Simulation summary

Sr2YAgSe4 (P2/m, no. 10) by DFT-HSE06 (remark: doubtful: it includes the strain energy of another functional's geometry) => ΔHf -1.79 eV/atom
Ga2Al3P3Bi2 (Imm2, no. 44) by DFT-PBEsol => volume per atom 24.2 Å^3/atom
PdPt2Al3 (P4/mmm), on the lattice of PdNi2Al3 by OFR2 => near-Fermi-level density of states (DOS, window half-width ≈ 0.2 eV) 0.296 states/eV per atom
Ta5NbN6 (Imm2, no. 44) by PET-MAD-S 1.6 (machine-learned potential) => frequency of the lowest Γ-point optical mode (negative values denote imaginary frequencies) 150.8 cm⁻¹
MnTlAl2 (I4/mmm, no. 139) by LDA+SOC (remark: not the ground state) => near-Fermi-level density of states (DOS, window half-width ≈ 0.2 eV) 0.576 states/eV per atom, max. atomic spin moment ms 2.770 Bohr magnetons, maximum absolute m_orb over all atomic sites 0.066 Bohr magnetons
ordered In0.2Al0.8Sb (Imm2, no. 44) by DFT-PBEsol => frequency of the lowest Γ-point optical mode (negative values denote imaginary frequencies) 40.83 cm⁻¹
ordered PbZr0.5Ti0.5O3 (Cm, no. 8), (010) in-plane biaxial strain of -4.5% by DFT-HSE06 => lattice parameter a 5.704 angstrom, b-axis lattice constant 5.978 angstrom, lattice parameter c 7.597 angstrom, mass per unit volume 8.326 g/cm3, mean nearest-neighbor separation 1.982 angstrom, shortest center-to-vertex distance in the Ti coordination polyhedron 1.822 angstrom
LaCuAuGe2 (I-4m2) by PET-OMat-S (machine-learned potential) (remark: without LO-TO splitting) => highest-frequency Γ mode without LO–TO splitting 230 cm⁻¹
ZrPtGa2 (Cmcm, no. 63) by DFT-r2SCAN => volume per atom 16.8 Å^3/atom
CsLaHgBr6 (P312, no. 149), at 1 GPa by DD-r2SCANH => calculated band gap Eg 4.51 eV
ordered Hf0.5Zr1.5In (P-3m1, no. 164) by DFT-HSE06 => bulk modulus B0 107 GPa
Nb (Fddd), at 9 GPa by HISS => calculated band gap Eg 0.00 eV; vs measured: Nb (Im-3m) at ambient pressure: band gap = 0 eV (a metal, no gap)
ZrFeRhGa (F-43m, no. 216), (001) in-plane biaxial strain of -0.75% by MACE-MPA-0 (machine-learned potential) (remark: without LO-TO splitting) => highest-frequency Γ mode without LO–TO splitting 203 cm⁻¹
KRbCl2F2 (Cmcm) by SevenNet-l3i5 (machine-learned potential) => Voigt–Reuss–Hill shear modulus 5.95 GPa, VRH-averaged elastic modulus E 15.87 GPa, Γ-point frequency of the computational cell's topmost phonon branch 407.8 cm⁻¹, mixing energy relative to RbClF and KClF in the I4/mmm structure 3.431 meV atom⁻¹, Poisson's ratio (Hill) 0.333, speed of sound (longitudinal, polycrystalline) 3.034 km s⁻¹
beta-Al2TiO5, +1.2% [010] uniaxial strain by DFT-r2SCAN (remark: without LO-TO splitting) => highest-frequency Γ mode without LO–TO splitting 883 cm⁻¹
ZrFe4Au (F-43m, no. 216), (001) in-plane biaxial strain of -1.5% by MACE-MPA-0 (machine-learned potential) => frequency of the lowest Γ-point optical mode (negative values denote imaginary frequencies) 96.84 cm⁻¹
CaLuSe2 (R-3m, no. 166) by r2SCAN+SOC => near-Fermi-level density of states (DOS, window half-width ≈ 0.2 eV) 0.340 states/eV per atom, average vF 6.739 10⁵ m/s
ZnS (P63mc, no. 186) by DFT-r2SCAN => static dielectric constant ε0 8.5; vs measured: ZnS (phase not stated): static permittivity = 8.3 (bulk value)
SrMgHgN2 (I4mm) by vdW-DF-cx => frequency of the lowest Γ-point optical mode (negative values denote imaginary frequencies) -131.1 cm⁻¹
Ta2WSi6 (C222, no. 21) by DFT-PBEsol => ΔHf -0.51 eV/atom
ordered Ga1.5Al0.5P0.5As0.5Bi (Pmm2, no. 25) by DFT-PBEsol => calculated band gap Eg 0.00 eV
ScHfN2 (R-3m, no. 166) by vdW-DF-cx => near-Fermi-level density of states (DOS, window half-width ≈ 0.2 eV) 0.222 states/eV per atom, average vF 8.747 10⁵ m/s
Sc2YGaN4 (C2/m, no. 12), keeping the Sc2InGaN4 lattice by DFT-HSE06 => calculated minimum direct band gap 2.193 eV
BeC2 (P42/mnm, no. 136) by rVV10 => calculated band gap Eg 1.87 eV
ordered Ga0.75Al0.25As0.25Sb0.75 (Pmm2, no. 25), (100) in-plane biaxial strain of +2.4% by DFT-r2SCAN => frequency of the lowest Γ-point optical mode (negative values denote imaginary frequencies) 57.94 cm⁻¹
ordered Sc0.5In0.25Ga0.25N (P3m1, no. 156), +1.6% [0001] uniaxial strain by DFT-r2SCAN => volume per atom 14.1 Å^3/atom
W2OF8 (C2/m, no. 12) by r2SCAN+rVV10 => b-axis lattice constant 8.686 angstrom, lattice parameter c 6.521 angstrom, mass per unit volume 5.341 g/cm3, mean nearest-neighbor separation 1.881 angstrom, lattice parameter β (conventional cell) 90.87 degrees, shortest center-to-vertex distance in the F coordination polyhedron 1.833 angstrom
CaAg2 (Imma), +3% biaxial strain in the (010) plane by DFT-r2SCAN => maximum first-shell bond length around silver 3.495 angstrom, relative change in the (010) interplanar spacing -2.747 %
VPt2S5Se (P3m1, no. 156) by rVV10 => calculated band gap Eg 0.00 eV
Ba2Ag2O3 (C2/m) by DFT-r2SCAN => Γ-point frequency of the computational cell's topmost phonon branch 597.9 cm⁻¹
GaAl4BAs6 (Cm), on the lattice of GaAl4BP6 by DFT-r2SCAN (remark: doubtful) => mean high-frequency relative permittivity 9.048, directionally averaged long-wavelength refractive index 3.008
Ru2IrSi3 (P4/mmm, no. 123) by MACE-MPA-0 (machine-learned potential) => C44 62.56 GPa, Poisson's ratio (Hill) 0.374